First-principles data

When vacant As site near the boundary between Al₂O₃ and In₀.₅Ga₀.₅As(110) (at 3.1 Å into In₀.₅Ga₀.₅As off interface 1, the In₀.₅Ga₀.₅As (110) upper face bordering Al₂O₃, with bonds to 2 Ga and 2 In) is calculated with hybrid DFT (HSE06) (remark: one site in one model; this method missed its lab check), the isotropic In-115 hyperfine coupling of the atom with the most spin (charge state 0) is 3521.5 MHz.
We ran hybrid DFT (HSE06) on In_P near the Al₂O₃/InP(001) interface with In termination of the InP (7.8 Å into the InP from interface 2, the lower cation-terminated (001) face of InP against Al2O3, at a site bonded to 4 In) (remark: one site in one model; this method missed its lab check) and found that its isotropic In-115 hyperfine coupling of the atom with the most spin (charge state +3) is -411.0 MHz.
We ran hybrid DFT (HSE06) on interstitial H near the interface of HfO2 on In-terminated InAs(001) (1.8 Å into the InAs from interface 1, the upper cation-terminated (001) face of InAs against HfO2, bonded to 1 O at charge +1, bonded to 1 In at charge -1) (remark: one site in one model; this method missed its lab check) and found that its isotropic In-115 hyperfine coupling of the atom with the most spin (charge state 0) is 5980.2 MHz.